DFT results

crystal  system  method  remark  result
unsupported (110) nanosheet comprising 6 cationic layers of t-Hf0.5Zr0.5O2 (P42/nmc)  Miller indices referred to a 3.6 × 3.6 × 5.2 Å cell, alternating Hf and Zr planes, 2 O adsorbed as peroxide per 26 Å² cell on each surface  one-shot HSE06 on r2SCAN+rVV10 orbitals and geometries  not checked against measurements; it may have no barrier to the lower form; only metastable; the k-mesh can miss a band edge  E_ea relative to the bulk conduction-band edge (mean of both sides) 4.26 eV
freestanding (100)-oriented rutile TiO2 (P42/mnm) film 6 cation layers thick  ε_xx = ε_yy = +2%, clean slab  one-shot HSE06 on r2SCAN+rVV10 orbitals and geometries  not checked against measurements; one-shot gaps come out too wide in this compound; the k-mesh can miss a band edge  depth of the conduction band minimum below the vacuum level, averaged over both faces 4.32 eV; calculated electronic band gap (counting any surface states) 4.19 eV
free-standing (110) slab of polar orthorhombic (Pca21) HfO2 with 7 cation layers  polar axis along c, clean surfaces  one-shot HSE06 on r2SCAN+rVV10 orbitals and geometries  not checked against measurements; the k-mesh can miss a band edge  bulk-referenced EA on the higher-vacuum-level side of the slab 0.85 eV; bulk-referenced electron affinity (lower-vacuum-level side) 0.73 eV
free-standing (0001)-cut membrane of corundum-structured Al2O3 (R-3c) comprising 8 cationic layers  planes indexed using lattice constants 4.8, 4.8, 13.0 Å, after adsorption of 1 HF on each face of the 20 Å² cell  r2SCAN+rVV10  not checked against measurements; sensitive to the arrangement of H; the k-mesh can miss a band edge  E_ea relative to the bulk conduction-band edge (mean of both sides) 2.56 eV
a free-standing (101) film of 8 cation layers cut from polar orthorhombic (Pca21) ZrO2  polar axis c, with 1 × (F⁻ added on the positive face and H⁺ added on the negative face) per 37 Å² cell  HSE06 on r2SCAN+rVV10 geometries  not checked against measurements; sensitive to the arrangement of H; the k-mesh can miss a band edge  electron affinity χ of the positively poled surface, referenced to the bulk conduction band minimum 2.07 eV; depth of the bulk conduction band minimum below the vacuum level of the negative polar face 1.32 eV
free-standing wurtzite (P6_3mc) AlN(10-10) slab with 6 cation layers  2 by 1 cell, each surface having taken up 2 NH3 for every 31 Å²  r2SCAN+rVV10  not checked against measurements; sensitive to the arrangement of H; the k-mesh can miss a band edge  E_ea relative to the bulk conduction-band edge (mean of both sides) 1.04 eV
a free-standing (101) film of 7 cation layers cut from rutile (P42/mnm) GeO2  bare  r2SCAN+rVV10  not checked against measurements; the k-mesh can miss a band edge  E_ea relative to the bulk conduction-band edge (mean of both sides) 5.29 eV